formula  space group  system  functional  remark  surface energy [J/m²]  experiment
NiIr2(110)  Immm  spin polarization neglected  DFT-r2SCAN  -  2.32  -
Ni5B3(213)  I4/mcm  spin polarization neglected  DFT-r2SCAN  -  2.24  -
HfRh3B(210)  Pm-3m  -  DFT-PBEsol  -  2.58  -
La5Bi4Se(010)  Immm  -  r2SCAN+rVV10  -  0.63  -
elemental lead(110)  Fm-3m  -  DFT-r2SCAN  -  0.34  Pb (Fm-3m): mean surface energy = 0.56 J/m² (generally measured just below melting point)
tantalum heminitride(211)  P4_2/mnm  -  DFT-r2SCAN  -  2.53  -
LaPdSb  P63/mmc  (10-11) surface  DFT-r2SCAN  -  0.99  -
Cr5Si(131)  Cmmm  -  DFT-r2SCAN  -  2.23  -
Ni2CrS4(011)  Imma  -  DFT-r2SCAN  -  0.77  -
HfTaB2(001)  Pmmn  -  DFT-r2SCAN  -  2.03  -
Ag7AuTa4Nb4O24(110)  I4mm  -  DFT-r2SCAN  -  1.06  -
grattarolaite (Fe3O3(PO4))  -  (10-11) surface plane  DFT-r2SCAN  may be polar  1.06  -
ferroelectric lithium metatantalate(02-21)  R3c  -  DFT-r2SCAN  -  1.39  -
TeSe(11-20)  P3_121  -  r2SCAN+rVV10  -  0.25  -
SrSbSe3  P212121  (011) surface  r2SCAN+rVV10  -  0.39  -
Zr2BN  Cmcm  (010) surface  DFT-r2SCAN  -  1.53  -
KHgSb(10-11)  P6_3/mmc  -  DFT-r2SCAN  perhaps lowered by a distortion  0.31  -
In3GaO6  R-3  (11-23) surface  DFT-r2SCAN  -  1.29  -
SbO(AsO4)  P2_12_12_1  (010) surface plane  DFT-r2SCAN  perhaps lowered by a distortion  1.03  -
chalcopyrite-type zinc tin antimonide(116)  -  -  r2SCAN+rVV10  -  0.67  -
MgCoOS(11-20)  P6_3mc  -  r2SCAN+rVV10  -  0.90  -
Pd3Ag(112)  I4/mmm  -  DFT-r2SCAN  -  1.52  -
NbNiSi(001)  Pnma  spin polarization neglected  r2SCAN+rVV10  -  3.18  -
LiPd(0001)  P-6m2  -  DFT-r2SCAN  -  0.99  -